Simulation summary

With HSE06 hybrid DFT, we obtain for the (100) PtCoFe2 surface (I-4m2) (3.6 Å thick film) a net moment of 2.30 μB per atom.

With DFT (PBEsol), we obtain for the (001) Co5FeMn6 surface (Immm) (11.9 Å thick film) a net moment of 1.89 μB per atom.

With r2SCAN meta-GGA, we obtain for the (11-20) MnLiKCl6 surface (P312) (6.2 Å thick film) a net moment of 0.33 μB per atom.

With HSE12, we obtain for the (110) Mn4CrNb5 surface (P4/mmm) (8.6 Å thick film) a net moment of 0.71 μB per atom.

With r2SCAN meta-GGA, we obtain for the (11-20) MnSrF6 surface (R-3m) (3.6 Å thick film) a net moment of 0.38 μB per atom.

Calculations on the (110) Mn2NbHf surface (Fm-3m) (4.3 Å thick film) with PBEsol+SOC yield a net moment of 0.73 μB per atom.

Calculations on CuCo3 (P4/mmm) with HSE06 hybrid DFT yield a net moment of 1.41 μB per atom.

With r2SCAN+D3(BJ), we obtain for a sheet of Mo4ReS9Te (Cm) (1 layer) a net moment of 0.03 μB per atom.

With HSE12s, we obtain for the (10-11) Al2Ni2Co surface (R-3m) (9.1 Å thick film) a net moment of 0.62 μB per atom.

Calculations on the (10-10) HoNaS2 surface (R-3m) (4.5 Å thick film) with DFT (PBEsol) (remark: not the ground state) yield a net moment of 1.00 μB per atom.

With HSE06 hybrid DFT, we obtain for the (110) SnVS4 surface (Imma) (4.9 Å thick film) a net moment of 0.17 μB per atom.

With r2SCAN meta-GGA, we obtain for the (010) surface of Fe5Si (Cmmm) (11.8 Å film) a net moment of 2.16 μB per atom.